Calculations on Ti2W2CoPt3Si8 in C2/m, monoclinic with DFT-PBEsol (remark: doubtful: the cell and its end members may not have kept one structure) yield a mixing energy relative to TiWPt2Si4 and TiWCo2Si4 in the P2/m structure of 2.163 meV atom⁻¹.